DFT (r2SCAN) gives a Zn atom (bonded to 4 O; 3.36 Å from the defect) at an O vacancy (charge +2; the missing O was bonded to 1 Ga and 2 Zn; nearest metals Zn at 2.1 Å, Zn at 3.1 Å, Zn at 3.3 Å, Zn at 3.4 Å and In at 3.4 Å) in a-InGaZnO4 (low density, 5.24 g/cc) (remark: not checked against measurements; a learned potential made the glass; includes a lasting rearrangement of the glass; without the cell's charged background, about 0.2 eV higher per unit of positive charge; with the core hole its sign may differ) an initial-state Zn 1s core-level shift (CLS) from the mean Zn binding energy in the defect-free film of 0.22 eV and a defect-induced initial-state shift in the Zn 1s binding energy of the same atom of 0.29 eV.
rev-vdW-DF2 on r2SCAN+rVV10 geometries predicts that one triplet O2 molecule in Si27C18O45H54 model of porous organosilicate glass (SiCOH) with two methyls for every three silicon atoms (lowest-energy site in one cell, centered 2.89 Å from the nearest atom of the pristine glass, shortest contact O–H 2.77 Å) (remark: not checked against measurements; the glass is a bond-switching model; the search can miss sites where the gas takes an electron or reacts) has a solution energy (relative to the free gas, negative if bound) of -0.20 eV.